Calculated properties

SiF4 on clean CoSi2(111) with a Si-Co-Si trilayer termination, molecular adsorption, coverage 0.91 nm⁻² by r2SCAN+rVV10 (remark: at best metastable, as a reacted form is lower in r2SCAN+rVV10) → shortest nonbonded Si···Co distance between adsorbate Si and surface Co 4.22 angstrom, largest change in Si–F bond distance upon adsorption 0.002 angstrom